Computed values

crystal & space group & case & measured & functional & remark & result \\
\hline
TbAgGa2 & Cmcm & - & - & r²SCAN & - & formation energy -0.53 eV/atom \\
(001)-oriented tetragonal Pd$_5$Ag$_2$Sb surface & I4/mmm & - & - & r²SCAN & - & surface energy per unit area 1.30 J/m² \\
Tb4HgS2 & Cmcm & - & - & r²SCAN & - & bulk modulus B 80 GPa \\
Sr2VO4Br & Pbcm & - & - & r²SCAN & - & formation energy -3.05 eV/atom \\
orthorhombic RbNb$_3$O$_6$(TeO$_3$)$_2$ & Pbcm & - & - & the study of doping limits (r²SCAN, against HSE06's band edges) & - & depth of the n-type pinning level below the bottom of the conduction band 0.77 eV \\
orthorhombic BaSbO$_2$Cl & Cmcm & - & - & DD-r²SCANH with spin-orbit coupling & - & DD-r2SCANH minimum direct gap minus fundamental gap 0.02 eV \\
AuSi & Pnma & - & - & r²SCAN+rVV10 & - & bulk modulus B 101 GPa \\
(100)-oriented orthorhombic SrPd$_2$Zn$_3$ surface & Cmcm & - & - & r²SCAN & on (100), S nearest to Sr, H to Zn & dissociation barrier of adsorbed H$_2$S (r2SCAN) 0.02 eV; H$_2$S dissociation TS energy (r2SCAN) -0.546 eV \\
CaAu3Sn2 & C2/m & (40-1) surface & - & r²SCAN & perhaps lowered by a distortion & surface energy per unit area 0.62 J/m² \\
Sr6Pb2O & P21/c & - & - & HSE06 & - & theoretical energy gap 0.54 eV \\
orthorhombic SiTe$_3$ & Pnma & - & - & r²SCAN & - & volume per atom 35.5 Å3/atom \\
trigonal La$_2$Ga$_6$Al & P$\bar{3}$m1 & - & - & r²SCAN & - & magnetic moment 0.00 Bohr magnetons per atom \\
MgHf5N5 & C2/m & neutral N vacancy & - & r²SCAN & - & M$_{tot}$(with vacancy) − M$_{tot}$(pristine) 0.00 μB \\
monoclinic Ti$_6$N$_5$ & C2/m & - & - & r²SCAN & - & volume per atom 10.3 Å3/atom \\
monoclinic Ba$_5$YO$_6$ & C2/m & point defect $\mathrm{v_{O}}^{×}$, O-rich & - & r²SCAN+rVV10 & - & E$_{form}$ 6.80 eV \\
Pd & - & - & shear modulus 43 GPa (polycrystal, coarse-grained, fully dense), Young's modulus 123 GPa (fcc) & r²SCAN+rVV10 & - & rigidity modulus 62 GPa; modulus of elasticity 169 GPa \\